Computed values

formula; space group; case; method; remark; result
wurtzite GaN; -; Pb-for-Ga substitution, charge +1, defect conc. 1E20 cm-3, w/o free-carrier scattering; PBEsol (partly with r2SCAN force constants) + T-matrix and Boltzmann transport; "the same calculation in r2SCAN missed its lab check on dopants that give free carriers; the defect's scattering is probably a little low; from a small supercell, whose images affect the defect strongly"; "mean phonon-defect scattering rate τ⁻¹ at 1 THz from the force-constant perturbation V_K alone 0.017 ns⁻¹; mean phonon-defect scattering rate τ⁻¹ at 1.5 THz from the force-constant perturbation V_K alone 0.098 ns⁻¹; mean phonon-defect scattering rate τ⁻¹ at 2 THz from the force-constant perturbation V_K alone 0.38 ns⁻¹; mean phonon-defect scattering rate τ⁻¹ at 3 THz from the force-constant perturbation V_K alone 3.4 ns⁻¹; mean phonon-defect scattering rate τ⁻¹ at 4 THz from the force-constant perturbation V_K alone 40 ns⁻¹; mean phonon-defect scattering rate τ⁻¹ at 6 THz from the force-constant perturbation V_K alone 18 ns⁻¹"
zinc-blende InP; F-43m; interstitial B, charge +1, no free-carrier scattering, 1e20 defects/cm³; PBEsol (partly with r2SCAN force constants) + T-matrix and Boltzmann transport; "the same calculation in r2SCAN missed its lab check on dopants that give free carriers; the defect's scattering is probably a little low"; "mean phonon-defect scattering rate τ⁻¹ at 0.5 THz from the force-constant perturbation V_K alone 0.069 ns⁻¹; mean phonon-defect scattering rate τ⁻¹ at 1 THz from the force-constant perturbation V_K alone 3.8 ns⁻¹; mean phonon-defect scattering rate τ⁻¹ at 1.5 THz from the force-constant perturbation V_K alone 66 ns⁻¹; mean phonon-defect scattering rate τ⁻¹ at 2 THz from the force-constant perturbation V_K alone 50 ns⁻¹; mean phonon-defect scattering rate τ⁻¹ at 3 THz from the force-constant perturbation V_K alone 69 ns⁻¹"
3C-SiC; -; Bi-for-C substitution, charge +1, defect conc. 1E20 cm-3, w/o free-carrier scattering; r2SCAN + T-matrix and Boltzmann transport; "this method missed its lab check on dopants that give free carriers; the defect's scattering is probably a little low"; "mean phonon-defect scattering rate τ⁻¹ at 2 THz from the force-constant perturbation V_K alone 0.092 ns⁻¹; mean phonon-defect scattering rate τ⁻¹ at 3 THz from the force-constant perturbation V_K alone 0.53 ns⁻¹; mean phonon-defect scattering rate τ⁻¹ at 4 THz from the force-constant perturbation V_K alone 2.1 ns⁻¹; mean phonon-defect scattering rate τ⁻¹ at 6 THz from the force-constant perturbation V_K alone 21 ns⁻¹; mean phonon-defect scattering rate τ⁻¹ at 8 THz from the force-constant perturbation V_K alone 200 ns⁻¹; mean phonon-defect scattering rate τ⁻¹ at 12 THz from the force-constant perturbation V_K alone 100 ns⁻¹"
wurtzite ZnO; P63mc; Be on Zn's site, neutral, 1e20 defects/cm³; r2SCAN + T-matrix and Boltzmann transport; this method missed its lab check; "mean phonon-defect scattering rate τ⁻¹ at 1.5 THz from the force-constant perturbation V_K alone 1.5 ns⁻¹; mean phonon-defect scattering rate τ⁻¹ at 2 THz from the force-constant perturbation V_K alone 3.7 ns⁻¹; mean phonon-defect scattering rate τ⁻¹ at 3 THz from the force-constant perturbation V_K alone 26 ns⁻¹; mean phonon-defect scattering rate τ⁻¹ at 4 THz from the force-constant perturbation V_K alone 40 ns⁻¹"
zinc-blende GaAs; F-43m; Ca-for-Ga substitution, charge -1, defect conc. 1E20 cm-3, w/o free-carrier scattering; r2SCAN + T-matrix and Boltzmann transport; "this method missed its lab check on dopants that give free carriers; the defect's scattering is probably a little low"; "mean phonon-defect scattering rate τ⁻¹ at 0.5 THz from the force-constant perturbation V_K alone 0.22 ns⁻¹; mean phonon-defect scattering rate τ⁻¹ at 1 THz from the force-constant perturbation V_K alone 11 ns⁻¹; mean phonon-defect scattering rate τ⁻¹ at 1.5 THz from the force-constant perturbation V_K alone 83 ns⁻¹; mean phonon-defect scattering rate τ⁻¹ at 2 THz from the force-constant perturbation V_K alone 99 ns⁻¹; mean phonon-defect scattering rate τ⁻¹ at 3 THz from the force-constant perturbation V_K alone 58 ns⁻¹; mean phonon-defect scattering rate τ⁻¹ at 4 THz from the force-constant perturbation V_K alone 5.0 ns⁻¹"
cubic BN; -; As-for-B substitution, neutral charge state, defect density 1×10²⁰ cm⁻³; HSE06 (partly with r2SCAN force constants) + T-matrix and Boltzmann transport; "the same calculation in r2SCAN missed its lab check; from a small supercell, whose images affect the defect strongly"; "mean phonon-defect scattering rate τ⁻¹ at 3 THz from the force-constant perturbation V_K alone 0.33 ns⁻¹; mean phonon-defect scattering rate τ⁻¹ at 4 THz from the force-constant perturbation V_K alone 1.1 ns⁻¹; mean phonon-defect scattering rate τ⁻¹ at 6 THz from the force-constant perturbation V_K alone 7.5 ns⁻¹; mean phonon-defect scattering rate τ⁻¹ at 8 THz from the force-constant perturbation V_K alone 42 ns⁻¹; mean phonon-defect scattering rate τ⁻¹ at 12 THz from the force-constant perturbation V_K alone 210 ns⁻¹; mean phonon-defect scattering rate τ⁻¹ at 16 THz from the force-constant perturbation V_K alone 130 ns⁻¹"
ZnInGaO4; R3m; P on Ga's site, ordered model, charge +2, no free-carrier scattering, 1e20 defects/cm³; PBEsol (partly with r2SCAN force constants) + T-matrix and Boltzmann transport; "the same calculation in r2SCAN missed its lab check on dopants that give free carriers; the defect's scattering is probably a little low; the real, disordered material conducts heat much less well"; "mean phonon-defect scattering rate τ⁻¹ at 0.5 THz from the force-constant perturbation V_K alone 0.020 ns⁻¹; mean phonon-defect scattering rate τ⁻¹ at 1 THz from the force-constant perturbation V_K alone 0.24 ns⁻¹; mean phonon-defect scattering rate τ⁻¹ at 1.5 THz from the force-constant perturbation V_K alone 1.1 ns⁻¹; mean phonon-defect scattering rate τ⁻¹ at 2 THz from the force-constant perturbation V_K alone 4.0 ns⁻¹; mean phonon-defect scattering rate τ⁻¹ at 3 THz from the force-constant perturbation V_K alone 33 ns⁻¹; mean phonon-defect scattering rate τ⁻¹ at 4 THz from the force-constant perturbation V_K alone 62 ns⁻¹"
zinc-blende InAs; -; Li interstitial defect, charge +1, defect conc. 1E20 cm-3, w/o free-carrier scattering; r2SCAN + T-matrix and Boltzmann transport; "this method missed its lab check on dopants that give free carriers; the defect's scattering is probably a little low; the host's gap nearly or wholly closes in this functional"; "mean phonon-defect scattering rate τ⁻¹ at 0.5 THz from the force-constant perturbation V_K alone 0.022 ns⁻¹; mean phonon-defect scattering rate τ⁻¹ at 1 THz from the force-constant perturbation V_K alone 0.79 ns⁻¹; mean phonon-defect scattering rate τ⁻¹ at 1.5 THz from the force-constant perturbation V_K alone 17 ns⁻¹; mean phonon-defect scattering rate τ⁻¹ at 2 THz from the force-constant perturbation V_K alone 40 ns⁻¹"
cubic BP; -; Si-for-B substitution, charge +1, defect conc. 1E20 cm-3, w/o free-carrier scattering; r2SCAN + T-matrix and Boltzmann transport; this method missed its lab check on dopants that give free carriers; "mean phonon-defect scattering rate τ⁻¹ at 1.5 THz from the force-constant perturbation V_K alone 0.0088 ns⁻¹; mean phonon-defect scattering rate τ⁻¹ at 2 THz from the force-constant perturbation V_K alone 0.029 ns⁻¹; mean phonon-defect scattering rate τ⁻¹ at 3 THz from the force-constant perturbation V_K alone 0.16 ns⁻¹; mean phonon-defect scattering rate τ⁻¹ at 4 THz from the force-constant perturbation V_K alone 0.61 ns⁻¹; mean phonon-defect scattering rate τ⁻¹ at 6 THz from the force-constant perturbation V_K alone 6.1 ns⁻¹; mean phonon-defect scattering rate τ⁻¹ at 8 THz from the force-constant perturbation V_K alone 44 ns⁻¹"
zinc-blende Ge0.5Si0.5; -; Sn-for-Ge substitution, modeled as ordered, uncharged defects at 1E20/cm³; PBEsol (partly with r2SCAN force constants) + T-matrix and Boltzmann transport; "the same calculation in r2SCAN missed its lab check; the real, disordered material conducts heat much less well"; "mean phonon-defect scattering rate τ⁻¹ at 0.5 THz from the force-constant perturbation V_K alone 0.00088 ns⁻¹; mean phonon-defect scattering rate τ⁻¹ at 1 THz from the force-constant perturbation V_K alone 0.014 ns⁻¹; mean phonon-defect scattering rate τ⁻¹ at 1.5 THz from the force-constant perturbation V_K alone 0.097 ns⁻¹; mean phonon-defect scattering rate τ⁻¹ at 2 THz from the force-constant perturbation V_K alone 1.0 ns⁻¹; mean phonon-defect scattering rate τ⁻¹ at 3 THz from the force-constant perturbation V_K alone 17 ns⁻¹; mean phonon-defect scattering rate τ⁻¹ at 4 THz from the force-constant perturbation V_K alone 11 ns⁻¹"
cubic BAs; F-43m; Mo-for-B substitution, charge -1, defect conc. 1E20 cm-3, w/o free-carrier scattering; HSE06 (partly with r2SCAN force constants) + T-matrix and Boltzmann transport; "the same calculation in r2SCAN missed its lab check on dopants that give free carriers; from a small supercell, whose images affect the defect strongly"; "mean phonon-defect scattering rate τ⁻¹ at 1.5 THz from the force-constant perturbation V_K alone 0.38 ns⁻¹; mean phonon-defect scattering rate τ⁻¹ at 2 THz from the force-constant perturbation V_K alone 1.3 ns⁻¹; mean phonon-defect scattering rate τ⁻¹ at 3 THz from the force-constant perturbation V_K alone 8.8 ns⁻¹; mean phonon-defect scattering rate τ⁻¹ at 4 THz from the force-constant perturbation V_K alone 150 ns⁻¹; mean phonon-defect scattering rate τ⁻¹ at 6 THz from the force-constant perturbation V_K alone 84 ns⁻¹; mean phonon-defect scattering rate τ⁻¹ at 8 THz from the force-constant perturbation V_K alone 39 ns⁻¹"
Si-I; -; Ti substitutional, neutral charge state, defect density 1×10²⁰ cm⁻³; PBEsol (partly with r2SCAN force constants) + T-matrix and Boltzmann transport; "the same calculation in r2SCAN missed its lab check; from a small supercell, whose images affect the defect strongly"; "mean phonon-defect scattering rate τ⁻¹ at 1 THz from the force-constant perturbation V_K alone 0.71 ns⁻¹; mean phonon-defect scattering rate τ⁻¹ at 1.5 THz from the force-constant perturbation V_K alone 4.6 ns⁻¹; mean phonon-defect scattering rate τ⁻¹ at 2 THz from the force-constant perturbation V_K alone 28 ns⁻¹; mean phonon-defect scattering rate τ⁻¹ at 3 THz from the force-constant perturbation V_K alone 280 ns⁻¹; mean phonon-defect scattering rate τ⁻¹ at 4 THz from the force-constant perturbation V_K alone 160 ns⁻¹; mean phonon-defect scattering rate τ⁻¹ at 6 THz from the force-constant perturbation V_K alone 110 ns⁻¹"
MgO; Fm-3m; C-for-O substitution, 1×10^20 uncharged defects per cm³, each with 2 unpaired electrons; r2SCAN + T-matrix and Boltzmann transport; "this method missed its lab check; leaves out scattering by the defect's spin or reorientation; the change in the bonds probably reaches beyond the atoms calculated"; "mean phonon-defect scattering rate τ⁻¹ at 2 THz from the force-constant perturbation V_K alone 0.40 ns⁻¹; mean phonon-defect scattering rate τ⁻¹ at 3 THz from the force-constant perturbation V_K alone 2.2 ns⁻¹; mean phonon-defect scattering rate τ⁻¹ at 4 THz from the force-constant perturbation V_K alone 8.0 ns⁻¹; mean phonon-defect scattering rate τ⁻¹ at 6 THz from the force-constant perturbation V_K alone 45 ns⁻¹; mean phonon-defect scattering rate τ⁻¹ at 8 THz from the force-constant perturbation V_K alone 77 ns⁻¹; mean phonon-defect scattering rate τ⁻¹ at 12 THz from the force-constant perturbation V_K alone 110 ns⁻¹"
zinc-blende GaP; F-43m; interstitial Si, charge +2, no free-carrier scattering, 1e20 defects/cm³; r2SCAN + T-matrix and Boltzmann transport; "this method missed its lab check on dopants that give free carriers; the defect's scattering is probably a little low"; "mean phonon-defect scattering rate τ⁻¹ at 0.5 THz from the force-constant perturbation V_K alone 0.0029 ns⁻¹; mean phonon-defect scattering rate τ⁻¹ at 1 THz from the force-constant perturbation V_K alone 0.051 ns⁻¹; mean phonon-defect scattering rate τ⁻¹ at 1.5 THz from the force-constant perturbation V_K alone 0.44 ns⁻¹; mean phonon-defect scattering rate τ⁻¹ at 2 THz from the force-constant perturbation V_K alone 3.6 ns⁻¹; mean phonon-defect scattering rate τ⁻¹ at 3 THz from the force-constant perturbation V_K alone 71 ns⁻¹"
α-Al2O3; -; C-for-O substitution, q = -1, 1 unpaired spin, defect density 1e20 cm⁻³, without phonon-carrier scattering; r2SCAN + T-matrix and Boltzmann transport; "this method missed its lab check on dopants that give free carriers; the defect's scattering is probably a little low; leaves out scattering by the defect's spin or reorientation"; "mean phonon-defect scattering rate τ⁻¹ at 2 THz from the force-constant perturbation V_K alone 0.11 ns⁻¹; mean phonon-defect scattering rate τ⁻¹ at 3 THz from the force-constant perturbation V_K alone 0.56 ns⁻¹; mean phonon-defect scattering rate τ⁻¹ at 4 THz from the force-constant perturbation V_K alone 1.9 ns⁻¹; mean phonon-defect scattering rate τ⁻¹ at 6 THz from the force-constant perturbation V_K alone 23 ns⁻¹; mean phonon-defect scattering rate τ⁻¹ at 8 THz from the force-constant perturbation V_K alone 72 ns⁻¹; mean phonon-defect scattering rate τ⁻¹ at 12 THz from the force-constant perturbation V_K alone 97 ns⁻¹"
β-Ga2O3; C2/m; Na on Ga's site, octahedral Ga site, charge -2, no free-carrier scattering, 1e20 defects/cm³; HSE06 (partly with r2SCAN force constants) + T-matrix and Boltzmann transport; "the same calculation in r2SCAN missed its lab check on dopants that give free carriers; the defect's scattering is probably a little low"; "mean phonon-defect scattering rate τ⁻¹ at 1.5 THz from the force-constant perturbation V_K alone 1.3 ns⁻¹; mean phonon-defect scattering rate τ⁻¹ at 2 THz from the force-constant perturbation V_K alone 5.8 ns⁻¹; mean phonon-defect scattering rate τ⁻¹ at 3 THz from the force-constant perturbation V_K alone 47 ns⁻¹; mean phonon-defect scattering rate τ⁻¹ at 4 THz from the force-constant perturbation V_K alone 77 ns⁻¹; mean phonon-defect scattering rate τ⁻¹ at 6 THz from the force-constant perturbation V_K alone 82 ns⁻¹"